We ran rVV10 on a neutral Te-site vacancy (site 2 of 4) in Ge4 S1 Sn1 Te4 [P1, no. 1] (simulation box of 30 atoms) and found that its mean outward shift of the defect site's first shell of neighbours is -0.376 Å and its largest shift of a host atom is 0.510 Å. When the (110) face of S4 Sn1 Ti1 [Imma, no. 74] (film thickness 10.0 Å) is calculated with HSE03, the electron affinity is 5.2 eV.